Calculations on trigonal RbLiCd₂Bi₂ (#164) (temperature: 600, doping: 20) with DFT-r2SCAN yield a complexity factor Nv*K* at an electron doping level of 10²⁰ cm⁻³ and T = 600 K of 2.1, a p-type Fermi surface complexity factor Nv*K* at 10²⁰ cm⁻³ and 600 K of 4.8, a peak σS² along the most favourable axis relative to σS² along the least favourable axis at equal p-type doping (600 K) of 3.0 and a two-signed S(600 K) of 0 uV/K.